Computed values

compound, space group, functional, remark, result, experiment
MnGaAl3O7, Cmme, r²SCAN, -, maximum spin magnetic moment on a single atom 4.670 Bohr magnetons, -
InBPAs, P3m1, LDA, without LO-TO splitting, ω_max(Γ) 705 1/cm, -
CaSrAsCl, Pmmm, PBE0, -, theoretical electronic band gap 1.40 eV, -
cubic lanthana, Ia-3, r²SCAN, doubtful: it includes the strain energy of another functional's geometry, formation energy per atom -3.76 eV per atom, "La2O3 (A-type, P-3m1): formation enthalpy -1793.7 kJ/mol (298 K)"